SrAg2SeS (I4cm) by r²SCAN+rVV10 → mean atomic volume 25.2 Å³/atom
lanthanum zirconium palladium germanide La2ZrPd3Ge4 (No. 115) by r2SCAN → mean atomic volume 20.5 Å³/atom
ZrTi3Rh2 (P4mm) by r2SCAN → mean atomic volume 16.2 Å³/atom
GaAl2Ge (R3m) by r2SCAN → mean atomic volume 18.9 Å³/atom
barium arsenide BaAs3 (No. 14) by r²SCAN+rVV10 → mean atomic volume 28.5 Å³/atom
potassium iron phosphide KFeP (No. 129) by r²SCAN+rVV10 → mean atomic volume 26.2 Å³/atom
Fr2SiTe3 (No. 12) by r²SCAN+rVV10 → mean atomic volume 45.2 Å³/atom
Li2Co(CO3)2·4H2O (No. 15) by r²SCAN+U+rVV10 → mean atomic volume 8.2 Å³/atom